Calculated properties

[r2SCAN with HSE06 band edges] cubic yttrium oxide (space group Ia-3), yttrium-site hafnium, 24d site (0.28, 0, 0.25), growth conditions most favorable to the defect: defect formation energy at the valence band maximum (q = +1) = -4.47 eV